Simulation summary

substrate-free HfO2 film 6 cation layers thick, cut parallel to the (010) plane of the monoclinic P21/c crystal, NH3 adsorbed on both faces, 1 per 26 Å² on each
functional: r²SCAN+rVV10
remark: the same calculation in HSE06 missed its lab check; sensitive to the arrangement of H; the k-mesh can miss a band edge
ionisation energy (from the bulk band edge, mean of both faces): 6.66 eV

free-standing α-Al2O3(0001) slab (corundum, R-3c) with 12 cation layers, indexed with a = 4.8 Å, b = 4.8 Å, c = 13.0 Å, no adsorbates
functional: r²SCAN+rVV10
remark: the same calculation in HSE06 missed its lab check; the k-mesh can miss a band edge
ionisation energy (from the bulk band edge, mean of both faces): 6.73 eV

a free-standing (0001) film of 10 cation layers cut from wurtzite (P63mc) GaN, 2×2 cell, with 3 × (OH⁻ added on the positive face and H⁺ added on the negative face) per 35 Å² cell
functional: one-shot HSE06 on r²SCAN+rVV10 orbitals and geometries
remark: not checked against measurements; sensitive to the arrangement of H; the k-mesh can miss a band edge
ionisation energy (polarization's positive face): 7.49 eV
ionisation energy (polarization's negative face): 4.41 eV
electron affinity (polarization's positive face): 4.65 eV
electron affinity (polarization's negative face): 1.57 eV
theoretical band gap (counting any surface states): 2.9 eV

slab model of the orthorhombic Pca21 ZrO2 (110) surface (free-standing, 8 cation layers), polar axis: c, supercell: 2x1, adsorbates: none
functional: one-shot HSE06 on r²SCAN+rVV10 orbitals and geometries
remark: this method missed its lab check; the k-mesh can miss a band edge
ionisation energy (from the bulk band edge, mean of both faces): 6.85 eV